Calculated properties

non-crystalline In–Ga–Zn oxide with [In]:[Ga]:[Zn] = 2:3:1, O atom (bonded to 3 In; 3.57 Å from the defect) at an O vacancy (charge 0; the missing O was bonded to 1 In and 2 Ga; nearest metals Ga at 1.5 Å, Ga at 1.5 Å, In at 2.3 Å, Ga at 2.7 Å and Ga at 3.5 Å) | LAK on r2SCAN geometries (remark: such values missed their lab check; a learned potential made the glass) | quadrupole coupling C_Q of ¹⁷O 3.17 MHz
amorphous In-Ga-O with In:Ga = 1:1, O atom (bonded to 3 In and 1 Ga; 3.20 Å from the defect) at an O vacancy (charge 0; the missing O was bonded to 1 In and 2 Ga; nearest metals Ga at 1.5 Å, Ga at 1.6 Å, In at 2.3 Å, In at 3.5 Å and Ga at 3.6 Å) | LAK on r2SCAN geometries (remark: such values missed their lab check; a learned potential made the glass; includes a lasting rearrangement of the glass; the sign means little, as η is near 1) | quadrupole coupling C_Q of ¹⁷O 2.24 MHz